formula; symmetry; system; method; work function [eV]
CaAuAl(1 0 0) surface; P4/nmm; 6.4 Å film; DFT-r2SCAN; 3.34
Ru5AuGa6; Immm; (001) surface, 12.7 Å film; DFT-r2SCAN; 4.79
MgIr2Zn6; -; thin film exposing the (11-20) face, about 7 Å thick ({10-10} on the underlying hexagonal axes); DFT (LDA); 4.41
Nb2Ru3Al(1 1 0) surface; P4/mmm; 4.4 Å film; DFT-HSE06; 4.56
NbS2; P-6m2; 2D sheet, 3 layers; vdW-DF-C09; 6.12
Fe3Co2Ni3(1 1 0) surface; P4mm; 6.9 Å film; DFT-HSE06; 4.12
Sc4PtNi2Au(11-20) surface; R-3m; 6.8 Å film; DFT-PBEsol; 3.61
PdNiSb; F-43m; (110) surface, 10.4 Å film; HISS; 4.82